First-principles data

According to optB86b-vdW on r2SCAN geometries, Be migration by the interstitial mechanism in Hf (P63/mmc) (remark: the same calculation in r2SCAN missed its lab check) has a highest saddle-point energy relative to the substitutional solute of 1.80 eV.